Formula & Symmetry & System & Functional & Remark & Result \\
\hline
Sc3InAlN5 & Cm & (010) surface, 8.9 Å film & PBEsol & - & surface energy 1.13 J/m2 \\
In5As2Sb3 & I-4m2 & (100) surface, 9.2 Å film & LDA & doubtful: it includes the strain energy of another functional's geometry & surface energy 0.53 J/m2 \\
Re1 Ta1 & Cmmm & silver-on-rhenium substitution (AgRe), 1 out of 16 & r2SCAN & - & density of states within about 0.4 eV of the Fermi level 0.504 states/eV per atom \\
ordered AlAs$_{0.5}$P$_{0.5}$ & Pmc2$_1$ & - & PBEsol & - & energy of mixing from AlAs and AlP in the P63mc structure 3.950 meV/atom \\
Al1 As1 Ga2 P2 & Imm2 & neutral gallium vacancy defect (VGa) (next to 4 P), 30-atom cell, chemical potentials of the pure elements & PBEsol & - & formation energy 4.41 eV \\
HfZrSi2 & Pmc21 & (010) surface, 10.5 Å film & r2SCAN & - & work function 3.89 eV \\
ordered Sn$_{0.1}$Si$_{0.4}$Ge$_{0.5}$ & Cm & neutral germanium vacancy defect (VGe) (site 3 of 5), 30-atom cell, chemical potentials of the pure elements & PET-OMat-S (machine-learned potential) & - & formation energy 1.03 eV \\
ordered W$_{0.25}$Mo$_{0.75}$S$_{1.5}$Te$_{0.5}$ & Pm & - & optB88-vdW & - & volume 20.7 Å³/atom \\
In$_6$S$_7$ (hexaindium heptasulfide) & P2$_1$/m & - & optB88-vdW & doubtful: it includes the strain energy of another functional's geometry & formation energy -0.71 eV/atom \\
InAlS3 & R32 & - & MACE-MPA-0 (machine-learned potential) & - & volume 20.0 Å³/atom \\
Br5 Cl1 Cr1 Ti1 & - & sheet & PBEsol & - & electron affinity 4.92 eV \\
C1 Hf1 N2 Ti2(010) slab & Imm2 & slab thickness = 6.5 Å & r2SCAN & - & surface energy 1.66 J/m2 \\